When Nb on Hf's site next to a vacancy of Hf in monoclinic HfO2 [P21/c] is calculated with PBE0 (remark: Nb_Hf–v_Hf(-4) may not be converged; Nb_Hf–v_Hf(-5) may not be converged; Nb_Hf–v_Hf can rearrange into a lower defect; at or just beyond a band edge in HSE06), the (−4/−5) CTL above the VBM is 6.03 eV and the (−4/−5) CTL below the CBM is 0.42 eV.

We ran DFT-HSE06 on the sulfur–phosphorus complex (S_Ge–P_Ge) in Ge (remark: at or just beyond a band edge in HSE06) and found that its (+1/−1) CTL above the VBM is 0.81 eV and its (+1/−1) CTL below the CBM is -0.06 eV.

When zinc-site chromium (Cr_Zn) in ZnSe is calculated with r2SCAN with HSE06 band edges, the (+2/+1) CTL above the VBM is 0.03 eV, the (+2/+1) CTL below the CBM is 2.39 eV, the (+1/0) CTL above the VBM is 0.82 eV, the donor ionization energy (+1/0) is 1.60 eV, the acceptor ionization energy (0/−1) is 2.02 eV and the (0/−1) CTL below the CBM is 0.39 eV. When ZnSe (F-43m) is measured, the defect level above the valence band is 0.46 eV (for Cr, donor (0/+), substitutional on cation site), the defect level above the valence band is 2.1 eV (for Cr, acceptor (-/0), substitutional on cation site) and the defect level above the valence band is 2.26 eV (for Cr, acceptor (-/0), substitutional on cation site).

When P on S's site in zinc-blende CdS [F-43m] is calculated with DFT-HSE06, the (+2/+1) CTL above the VBM is 0.44 eV, the (+2/+1) CTL below the CBM is 1.67 eV, the (+1/0) CTL above the VBM is 0.65 eV, the donor ionization energy (+1/0) is 1.46 eV, the acceptor ionization energy (0/−1) is 0.86 eV and the (0/−1) CTL below the CBM is 1.25 eV. As measured, CdS (P63mc) has a defect level above the valence band of 600 meV (for P, acceptor, deeper of two levels) and a defect level above the valence band of 600 meV (for P, acceptor, deeper of two listed levels).

We ran DD-RSH-CAM on barium-site potassium (K_Ba) in Ba7Zr(BO3)6 [R-3] (Wyckoff site 18f, x = 0.04, y = 0.47, z = 0.31) (remark: further charges may be stable) and found that its acceptor ionization energy (0/−1) is 2.19 eV and its (0/−1) CTL below the CBM is 5.64 eV.

We ran PBE0 on Ti on Hf's site next to Y on Hf's site in HfZrO4 [Pc] (an ordered alloy) (remark: the host may rearrange around Ti_Hf–Y_Hf(+1)) and found that its (+1/0) CTL above the VBM is 0.98 eV.

We ran DFT-HSE06 on S on Hg's site in Mg4HgS5 [R3m] (remark: further charges may be stable) and found that its (+2/+1) CTL above the VBM is 0.25 eV, its (+2/+1) CTL below the CBM is 2.04 eV, its (+1/0) CTL above the VBM is 0.65 eV, its donor ionization energy (+1/0) is 1.64 eV, its (0/−2) CTL above the VBM is 1.52 eV and its (0/−2) CTL below the CBM is 0.77 eV.

We ran r2SCAN with HSE06 band edges on oxygen-site chlorine (Cl_O) in Ge(TeO3)2 [P21/c] (Wyckoff position 4e at (0.19, 0.09, 0.24)) and found that its (+1/0) CTL above the VBM is 3.12 eV, its donor ionization energy (+1/0) is 2.25 eV, its acceptor ionization energy (0/−1) is 4.11 eV and its (0/−1) CTL below the CBM is 1.27 eV.